Calculated properties

1. low-density a-InGaZnO4 (ρ = 5.24 g/cm³), O atom (bonded to 2 Ga and 1 Zn; 2.82 Å from the defect) at interstitial H (charge -1; as H on metal; nearest metals Ga at 1.6 Å, Zn at 1.7 Å, In at 3.3 Å, Ga at 3.4 Å and In at 3.4 Å): HSE06 on r²SCAN geometries (remark: such values missed their lab check; a learned potential made the glass; usually not the lowest form at this charge; the sign means little, as η is near 1) oxygen-17 quadrupolar coupling C_Q 4.09 MHz
2. non-crystalline In-Ga oxide of metal composition In:Ga = 1:2, O atom (bonded to 3 Ga; 3.43 Å from the defect) at interstitial H (charge -1; as a hydroxyl; nearest metals Ga at 2.4 Å, In at 2.5 Å, In at 2.8 Å, Ga at 2.9 Å and Ga at 3.0 Å): HSE06 on r²SCAN geometries (remark: such values missed their lab check; a learned potential made the glass; it may ionize in a larger cell; metals trap two of the electrons, and in HSE06 such forms are almost never as stable as charge +1) oxygen-17 quadrupolar coupling C_Q 4.49 MHz